Relaxed structures from a DFT study of interstitial H in amorphous In-Sc oxide (In:Sc = 5:1)

They can include metastable forms and reference structures, such as a clean host or a free molecule. Learned potentials proposed many of the starting structures, and made any amorphous part.

A periodic cell (HIn50O90Sc10, charge -1), relaxed in r2SCAN:
151
Lattice="12.5584 0 0 0 12.5584 0 0 0 12.5584" pbc="T T T"
In 7.89 10.965 0.042
O 1.535 12.224 0.118
O 4.612 2.443 0.169
O 6.781 5.237 0.228
In 10.915 12.118 0.533
O 6.041 11.74 0.901
In 6.85 7.404 0.993
O 2.566 7.412 1.303
O 7.702 9.278 1.36
O 12.245 10.805 1.362
O 10.983 4.896 1.514
O 10.475 8.401 1.526
Sc 12.497 8.853 1.495
O 3.609 10.613 1.569
O 9.164 11.763 1.749
O 8.458 2.632 1.771
O 2.376 1.531 1.875
In 0.662 5.133 1.921
In 3.962 5.783 1.861
O 11.303 1.131 2.076
In 7.303 4.308 2.11
In 1.649 11.534 2.096
In 7.702 0.67 2.286
In 10.488 3.016 2.262
In 4.229 2.459 2.368
O 5.207 7.43 2.395
O 8.027 6.254 2.46
O 5.291 4.278 2.6
O 12.529 7.006 2.646
In 10.279 6.641 2.676
In 3.39 8.8 2.663
O 5.715 1.068 2.813
O 2.529 4.643 2.804
In 5.004 11.615 2.994
In 0.619 1.625 3.132
O 1.4 9.479 3.114
In 8.575 9.931 3.081
O 0.101 3.71 3.363
O 7.094 11.391 3.586
O 0.284 12.1 3.738
O 2.981 11.942 3.932
In 10.663 0.015 4.026
H 9.631 4.764 4.003
O 9.936 3.845 4.15
O 4.732 9.78 4.08
O 10.16 10.518 4.211
O 8.675 0.986 4.267
O 3.076 7.429 4.332
Sc 5.783 8.067 4.267
In 0.991 7.525 4.397
O 4.062 2.621 4.474
O 7.421 4.037 4.539
O 7.713 8.446 4.536
O 11.538 1.871 4.614
Sc 2.032 3.937 4.731
In 8.099 6.241 4.796
O 1.697 1.928 4.884
O 5.802 6.131 5.002
In 1.482 10.824 5.022
In 5.393 4.046 5.097
O 0.605 5.647 5.212
Sc 11.626 4.029 5.367
In 7.218 12.335 5.451
In 3.369 0.907 5.568
In 8.657 2.727 5.635
O 0.192 9.127 5.588
O 5.094 12.3 5.673
O 3.396 4.637 6.003
In 3.958 6.741 6.119
In 10.827 10.129 6.148
O 10.861 12.246 6.221
In 0.062 1.427 6.339
O 5.43 8.385 6.324
In 4.723 10.346 6.337
O 0.632 3.482 6.494
O 1.416 12.343 6.517
O 7.141 10.707 6.733
O 10.458 2.619 6.792
Sc 7.62 8.698 6.814
O 7.913 1.134 6.903
O 8.028 6.639 6.902
O 9.673 8.662 6.936
O 10.964 5.314 7
O 2.65 9.887 6.954
O 2.16 7.115 7.242
O 5.681 3.432 7.292
In 0.588 5.458 7.389
Sc 0.907 8.743 7.53
O 3.48 1.63 7.645
O 8.181 3.884 7.609
In 9.885 0.673 7.82
Sc 3.74 3.653 7.944
O 4.699 5.816 7.884
In 6.744 5.391 7.973
O 11.925 10.219 7.985
Sc 10.173 7.068 8.101
O 12.269 7.178 8.335
O 12.074 1.002 8.402
In 0.675 11.782 8.403
In 10.148 3.912 8.502
O 4.862 10.9 8.457
In 7.093 2.288 8.561
O 1.995 4.694 8.74
O 7.33 8.878 8.777
In 7.035 11.06 8.918
O 9.139 11.557 8.891
In 3.139 6.499 9.028
In 4.111 0.275 9.079
Sc 3.297 9.797 9.195
O 9.223 2.031 9.334
O 6.232 0.553 9.401
O 9.46 5.732 9.421
O 1.387 9.147 9.432
O 2.374 11.692 9.533
O 4.277 8.073 9.728
Sc 10.596 10.523 9.748
O 10.573 8.541 9.92
O 11.703 3.671 9.992
O 4.024 3.761 9.988
O 6.481 5.873 10.042
In 12.277 1.652 10.397
In 0.043 7.671 10.419
In 6.356 8.13 10.4
O 12.189 11.682 10.389
O 1.879 6.566 10.721
O 6.882 2.889 10.75
O 1.665 2.203 10.868
In 2.133 4.309 10.934
O 6.588 10.423 10.968
In 8.255 5.525 11.12
O 4.231 0.054 11.267
In 1.24 10.692 11.338
In 8.97 2.111 11.408
O 3.14 9.752 11.356
In 5.386 4.307 11.456
In 5.985 1.085 11.674
O 8.103 7.54 11.739
In 11.374 4.683 11.839
O 11.312 6.71 11.778
O 9.842 10.557 11.778
O 10.861 1.263 11.864
O 9.409 4.039 11.935
In 3.302 7.637 11.915
In 9.999 8.383 12.017
O 0.366 8.936 12.098
O 7.888 0.615 12.312
In 2.78 1.265 12.326
O 3.806 5.441 12.301
O 5.328 8.28 12.28
In 4.787 10.586 12.28
O 0.774 4.394 12.542

A periodic cell (HIn50O90Sc10, charge -1), relaxed in HSE06:
151
Lattice="12.5584 0 0 0 12.5584 0 0 0 12.5584" pbc="T T T"
In 7.885 10.961 0.048
O 1.581 12.209 0.132
O 4.607 2.436 0.151
O 6.785 5.238 0.197
In 10.896 12.113 0.572
O 6.05 11.64 0.931
In 6.857 7.42 0.991
O 2.599 7.434 1.288
O 12.248 10.802 1.34
O 7.769 9.26 1.368
O 10.978 4.876 1.515
O 10.521 8.344 1.482
Sc 12.505 8.845 1.484
O 3.595 10.608 1.566
O 9.13 11.784 1.735
O 8.441 2.647 1.804
O 2.374 1.577 1.875
In 0.647 5.113 1.932
In 3.958 5.79 1.857
O 11.292 1.141 2.118
In 7.284 4.323 2.07
In 1.646 11.514 2.101
In 7.705 0.684 2.316
In 10.471 3.011 2.264
In 4.247 2.445 2.359
O 8.007 6.244 2.444
O 5.21 7.43 2.387
O 5.284 4.269 2.556
O 12.546 6.999 2.641
In 10.278 6.634 2.678
In 3.385 8.804 2.66
O 5.705 1.031 2.757
O 2.512 4.705 2.831
In 5.011 11.588 2.959
O 1.397 9.481 3.1
In 8.542 9.957 3.112
In 0.633 1.62 3.164
O 0.105 3.696 3.379
O 7.089 11.409 3.616
O 0.299 12.101 3.73
O 2.993 11.94 3.944
H 9.609 4.71 4
In 10.673 0.028 4.086
O 4.74 9.779 4.058
O 9.946 3.814 4.16
O 10.15 10.53 4.211
O 8.676 0.985 4.286
O 3.065 7.462 4.348
Sc 5.764 8.063 4.263
In 0.989 7.526 4.39
O 4.134 2.605 4.461
O 7.693 8.443 4.531
O 7.427 4.058 4.573
O 11.584 1.849 4.675
Sc 2.013 3.97 4.731
In 8.09 6.249 4.774
O 1.74 1.952 4.894
O 5.77 6.131 4.977
In 1.49 10.838 5.028
In 5.399 4.054 5.114
O 0.602 5.657 5.222
Sc 11.614 4.01 5.396
In 7.211 12.328 5.48
In 3.406 0.925 5.554
In 8.645 2.731 5.649
O 0.201 9.131 5.578
O 5.096 12.293 5.723
O 3.396 4.628 5.995
In 3.95 6.736 6.112
In 10.818 10.11 6.149
O 10.824 12.214 6.244
O 5.419 8.392 6.311
In 4.708 10.338 6.336
In 0.121 1.45 6.38
O 0.634 3.498 6.499
O 1.4 12.343 6.527
O 7.163 10.699 6.745
O 10.438 2.63 6.801
Sc 7.61 8.686 6.814
O 7.91 1.142 6.902
O 7.983 6.633 6.868
O 9.671 8.639 6.932
O 2.645 9.899 6.928
O 10.98 5.307 7.026
O 2.169 7.123 7.245
O 5.674 3.442 7.301
In 0.591 5.473 7.388
Sc 0.916 8.751 7.521
O 3.488 1.636 7.647
O 8.167 3.885 7.631
In 9.882 0.674 7.821
Sc 3.737 3.663 7.944
O 4.693 5.819 7.873
In 6.738 5.392 7.97
O 11.932 10.212 7.977
Sc 10.202 7.082 8.125
O 12.281 7.189 8.337
O 12.08 0.999 8.414
In 0.669 11.771 8.408
In 10.133 3.915 8.508
O 4.862 10.883 8.454
In 7.087 2.288 8.554
O 1.987 4.705 8.736
O 7.318 8.872 8.774
In 7.042 11.048 8.921
O 9.145 11.563 8.906
In 3.142 6.5 9.021
In 4.115 0.254 9.051
Sc 3.301 9.795 9.21
O 9.214 2.023 9.332
O 6.222 0.553 9.372
O 9.453 5.74 9.408
O 1.403 9.139 9.418
O 2.379 11.686 9.516
O 4.276 8.064 9.734
Sc 10.599 10.533 9.766
O 10.585 8.557 9.919
O 11.666 3.65 10.011
O 4.001 3.801 9.992
O 6.489 5.878 10.027
In 12.267 1.656 10.407
In 0.065 7.681 10.419
In 6.359 8.127 10.395
O 12.21 11.663 10.384
O 6.86 2.899 10.718
O 1.9 6.573 10.716
O 1.635 2.222 10.917
In 2.126 4.324 10.941
O 6.594 10.431 10.964
In 8.254 5.526 11.104
O 4.237 0.066 11.254
O 3.151 9.756 11.349
In 8.969 2.091 11.395
In 5.379 4.323 11.443
In 1.249 10.695 11.35
In 5.972 1.119 11.617
O 11.303 6.701 11.716
O 8.109 7.53 11.735
In 11.361 4.688 11.839
O 9.835 10.551 11.786
O 10.848 1.224 11.863
O 9.399 4.024 11.906
In 3.324 7.638 11.908
In 9.998 8.373 12.002
O 0.391 8.933 12.094
O 7.839 0.633 12.301
In 2.783 1.269 12.332
O 3.815 5.447 12.309
O 5.346 8.279 12.267
In 4.786 10.593 12.268
O 0.762 4.441 12.536

A periodic cell (HIn50O90Sc10, charge -1), relaxed in r2SCAN:
151
Lattice="12.5584 0 0 0 12.5584 0 0 0 12.5584" pbc="T T T"
In 7.929 10.9 0.006
O 4.704 2.356 0.198
O 1.588 12.148 0.177
O 6.798 5.195 0.312
In 10.883 12.094 0.479
O 6.162 11.873 0.8
In 6.877 7.326 1.027
O 2.657 7.367 1.313
O 7.638 9.249 1.355
O 12.167 10.799 1.396
O 10.98 4.781 1.45
O 10.39 8.369 1.524
Sc 12.426 8.819 1.467
O 8.274 2.514 1.722
O 3.725 10.621 1.658
O 2.377 1.602 1.796
O 9.202 11.721 1.81
In 0.625 4.986 1.893
In 3.93 5.728 1.919
In 1.611 11.418 2.134
O 11.197 1.178 2.183
In 7.253 4.245 2.209
In 7.589 0.525 2.274
In 10.264 3.007 2.256
In 4.224 2.392 2.388
O 5.28 7.322 2.44
In 10.326 6.515 2.47
O 12.521 6.909 2.506
O 8.171 6.137 2.563
O 5.235 4.216 2.679
In 3.435 8.765 2.663
O 2.458 4.585 2.823
O 5.653 0.985 2.937
O 1.35 9.341 2.937
In 0.633 1.632 2.953
In 8.493 9.779 3.117
In 4.872 11.595 3.267
O 12.552 3.596 3.389
O 7.03 11.275 3.594
O 0.146 12.232 3.667
In 10.539 12.347 3.788
O 2.793 11.923 3.94
O 8.667 0.84 4.219
O 10 3.556 4.206
In 1.037 7.502 4.236
O 4.691 9.674 4.166
O 10.109 10.343 4.213
O 3.116 7.345 4.295
Sc 5.775 7.942 4.338
O 3.93 2.533 4.5
O 7.379 3.967 4.516
O 10.276 6.277 4.535
O 7.722 8.286 4.554
Sc 1.886 3.912 4.765
O 1.453 1.882 4.86
In 8.176 6.06 4.855
In 5.326 3.945 5.114
O 0.674 5.662 5.116
O 5.776 6.018 5.071
In 1.177 10.954 5.105
Sc 11.405 4.585 5.186
In 7.16 12.258 5.448
In 8.691 2.632 5.538
In 3.225 0.878 5.629
H 11.466 7.515 5.591
O 4.981 12.187 5.585
O 12.161 8.206 5.696
O 3.338 4.545 6.034
O 10.947 12.338 6.015
In 3.926 6.643 6.131
In 10.93 10.085 6.104
In 12.509 1.556 6.395
O 0.432 3.592 6.374
O 5.421 8.286 6.378
In 4.679 10.238 6.411
O 1.46 12.517 6.61
O 10.509 2.445 6.706
O 7.076 10.642 6.734
O 7.894 1.079 6.843
Sc 7.65 8.642 6.829
O 8.049 6.591 6.92
O 9.673 8.728 7.035
O 10.952 5.349 7.09
O 2.139 7.039 7.244
O 2.717 9.745 7.236
O 5.707 3.403 7.299
In 0.591 5.427 7.402
O 8.224 3.828 7.521
Sc 0.936 8.707 7.54
In 9.878 0.59 7.741
O 3.542 1.607 7.677
O 4.686 5.745 7.916
Sc 3.768 3.625 7.988
In 6.754 5.339 7.967
O 11.964 10.217 7.969
Sc 10.181 7.089 8.197
O 12.036 0.933 8.422
In 10.166 3.852 8.433
O 12.299 7.117 8.426
In 0.724 11.775 8.411
In 7.122 2.242 8.528
O 4.88 10.866 8.504
O 2.001 4.63 8.759
O 7.344 8.818 8.799
O 9.161 11.499 8.838
In 7.04 11.002 8.929
In 3.125 6.468 9.038
In 4.141 0.237 9.11
O 9.24 1.983 9.258
Sc 3.311 9.754 9.267
O 6.274 0.511 9.39
O 9.474 5.658 9.449
O 1.379 9.073 9.474
O 2.382 11.662 9.598
Sc 10.622 10.474 9.711
O 4.28 8.003 9.798
O 11.695 3.589 9.947
O 10.57 8.491 9.916
O 4.055 3.687 10.028
O 6.489 5.809 10.056
In 12.316 1.594 10.397
In 6.372 8.072 10.426
O 12.192 11.643 10.409
In 0.087 7.604 10.463
O 6.928 2.848 10.752
O 1.917 6.498 10.768
O 1.71 2.125 10.857
In 2.178 4.245 10.955
O 6.585 10.343 10.979
In 8.247 5.44 11.13
In 9.03 2.072 11.328
O 4.289 12.553 11.275
In 1.252 10.652 11.352
In 5.411 4.206 11.518
O 3.151 9.705 11.458
In 6.088 0.988 11.695
In 11.375 4.62 11.769
O 11.331 6.657 11.819
O 8.122 7.456 11.772
O 9.864 10.499 11.76
O 10.934 1.282 11.911
In 3.375 7.567 11.928
O 9.417 3.974 11.958
In 10.007 8.328 11.986
O 8.065 0.473 12.108
O 0.293 8.933 12.097
In 2.841 1.187 12.306
O 5.371 8.232 12.322
In 4.83 10.564 12.35
O 3.829 5.339 12.351
O 0.757 4.298 12.502

A periodic cell (HIn50O90Sc10, charge -1), relaxed in HSE06:
151
Lattice="12.5584 0 0 0 12.5584 0 0 0 12.5584" pbc="T T T"
In 7.928 10.903 0.009
O 4.705 2.342 0.195
O 1.653 12.122 0.203
O 6.799 5.199 0.297
In 10.863 12.09 0.507
O 6.167 11.855 0.771
In 6.881 7.338 1.021
O 2.7 7.371 1.298
Sc 12.432 8.812 1.442
O 7.68 9.241 1.365
O 12.174 10.796 1.364
O 10.962 4.764 1.455
O 10.425 8.326 1.474
O 3.742 10.606 1.667
O 2.364 1.668 1.783
O 8.279 2.535 1.778
O 9.181 11.74 1.813
In 0.627 4.979 1.889
In 3.94 5.722 1.911
In 1.602 11.388 2.145
O 11.189 1.188 2.21
In 7.242 4.259 2.192
In 7.586 0.537 2.291
In 10.265 3.01 2.307
In 4.23 2.378 2.387
O 5.289 7.314 2.434
In 10.327 6.509 2.451
O 12.529 6.899 2.494
O 8.171 6.13 2.551
O 5.234 4.197 2.655
In 3.436 8.761 2.658
O 2.45 4.64 2.845
O 5.635 0.951 2.895
O 1.348 9.322 2.897
In 0.643 1.628 2.966
In 8.446 9.805 3.151
In 4.85 11.587 3.283
O 0.008 3.597 3.375
O 7.009 11.294 3.611
O 0.138 12.239 3.648
In 10.531 12.361 3.821
O 2.776 11.933 3.932
O 8.652 0.835 4.238
In 1.032 7.503 4.216
O 4.689 9.667 4.16
O 10.07 10.368 4.232
O 10.036 3.513 4.262
O 3.098 7.38 4.313
Sc 5.751 7.932 4.338
O 3.969 2.514 4.5
O 7.385 3.982 4.536
O 10.257 6.255 4.503
O 7.697 8.28 4.545
Sc 1.866 3.93 4.761
In 8.165 6.064 4.834
O 1.453 1.897 4.871
O 5.723 6.009 5.04
In 5.326 3.943 5.121
O 0.668 5.676 5.122
In 1.147 10.991 5.121
Sc 11.405 4.614 5.195
In 7.141 12.255 5.468
In 3.224 0.892 5.639
In 8.688 2.633 5.559
H 11.49 7.518 5.608
O 4.962 12.172 5.594
O 12.174 8.214 5.68
O 3.325 4.527 6.032
O 10.946 12.342 6.027
In 3.91 6.627 6.122
In 10.924 10.079 6.11
In 12.51 1.577 6.427
O 0.411 3.606 6.366
O 5.414 8.281 6.367
In 4.672 10.223 6.415
O 1.455 12.548 6.624
O 7.084 10.634 6.735
O 7.887 1.081 6.842
O 10.499 2.427 6.752
Sc 7.643 8.627 6.827
O 7.992 6.578 6.88
O 9.676 8.698 7.02
O 10.96 5.354 7.099
O 2.734 9.736 7.247
O 5.706 3.405 7.306
O 2.144 7.036 7.251
In 0.598 5.432 7.406
O 8.216 3.822 7.543
Sc 0.955 8.714 7.537
O 3.56 1.607 7.689
In 9.874 0.59 7.752
O 4.678 5.737 7.902
Sc 3.77 3.631 7.992
In 6.745 5.331 7.964
O 11.973 10.217 7.965
Sc 10.216 7.103 8.218
O 12.047 0.927 8.445
In 10.153 3.858 8.439
O 12.313 7.121 8.428
In 0.728 11.772 8.414
In 7.119 2.234 8.532
O 4.889 10.857 8.5
O 1.995 4.633 8.757
O 7.336 8.814 8.791
O 9.177 11.494 8.835
In 7.05 10.989 8.928
In 3.134 6.465 9.032
In 4.155 0.218 9.098
O 9.225 1.979 9.264
Sc 3.319 9.75 9.266
O 6.281 0.497 9.374
O 9.469 5.673 9.432
O 1.398 9.062 9.463
O 2.393 11.653 9.581
Sc 10.639 10.488 9.726
O 4.285 7.993 9.799
O 10.585 8.511 9.913
O 11.662 3.58 9.962
O 4.038 3.725 10.033
O 6.5 5.812 10.038
In 12.312 1.609 10.404
In 6.375 8.072 10.417
O 12.224 11.619 10.407
In 0.118 7.61 10.462
O 6.902 2.835 10.742
O 1.945 6.501 10.762
O 1.686 2.143 10.906
In 2.177 4.259 10.963
O 6.599 10.341 10.976
In 8.242 5.446 11.111
O 4.288 0.015 11.258
In 9.034 2.064 11.321
O 3.173 9.708 11.449
In 1.276 10.657 11.361
In 5.406 4.195 11.522
In 6.086 0.983 11.688
In 11.361 4.628 11.772
O 11.331 6.656 11.764
O 8.127 7.45 11.767
O 9.856 10.498 11.765
O 10.927 1.241 11.895
O 9.408 3.974 11.918
In 3.398 7.568 11.921
In 10.004 8.32 11.962
O 8.054 0.5 12.127
O 0.338 8.927 12.09
In 2.845 1.191 12.313
O 5.389 8.228 12.307
In 4.831 10.57 12.347
O 3.839 5.332 12.359
O 0.744 4.346 12.491
